DFT results

When C₁₅H₁₁ClO (space group No. 2) is calculated with r2SCAN+rVV10, the theoretical E_g (direct) is 2.31 eV.